Simulation summary

Within r2SCAN molecular dynamics, the recoil ejection of HfF from the surface of fluorinated monoclinic HfO2(001), 7.6 nm⁻² bridging F, then 0.9 nm⁻² O swapped for 2 F each (16.03 eV recoil of HfF as a whole along the outward surface normal, 3 Hf-O and 3 Hf-F bonds to the surface, Hf 1.70 Å below the highest atom, 1.06 nm² cell, 0 K, single trajectory, departing fragment = kicked atoms plus any ligands still attached, minus any atoms that broke away) (remark: may be off, as the trajectory didn't conserve energy well) is found to have a normal kinetic energy of the departing fragment at 341.86 fs of 1.74 eV and a normal kinetic energy of the departing fragment at 380.86 fs of 1.60 eV.